## Ti<sub>4</sub>SiC<sub>3</sub> (space group P6<sub>3</sub>/mmc, No. 194)
linear response in PBEsol results
total EPC strength: 0.38

## Mo4Zn5Ga5 (space group Cmmm), spin-orbit: if heavy
linear response in r²SCAN results
total EPC strength: 0.49

## Zr<sub>6</sub>TiN<sub>6</sub>H<sub>2</sub> (space group R-3m, No. 166)
linear response in r²SCAN results
total EPC strength: 0.32

## Ti<sub>3</sub>MoC<sub>3</sub> (space group Cmcm, No. 63)
linear response in r²SCAN results
total EPC strength: 0.36

## Ga<sub>4</sub>Al<sub>5</sub> (space group R-3m, No. 166), spin-orbit: if heavy
linear response in r²SCAN results
total EPC strength: 0.67

## Zr<sub>3</sub>GeN<sub>2</sub> (space group P6<sub>3</sub>/mmc, No. 194)
linear response in r²SCAN results
total EPC strength: 0.57

## LiBe<sub>6</sub> (space group R-3, No. 148), spin-orbit: if heavy
linear response in r²SCAN results
total EPC strength: 0.38

## Nb2CH (space group R-3m), spin-orbit: if heavy
linear response in r²SCAN results
total EPC strength: 0.51